DFT results

crystal & space group & method & r2SCAN logarithmically averaged phonon energy ħω_log [meV] & r2SCAN London penetration depth λL in the clean limit [nm] & intrinsic coherence length ξ0 from r²SCAN [nm] & spread of SC gap Δ(k) over the FS, r2SCAN [%] & λ⟨ω²⟩ (r2SCAN) [meV²] \\
\hline
InPb & #166 & DFT-r2SCAN & 4.1 & 38 & 87 & 28 & 49 \\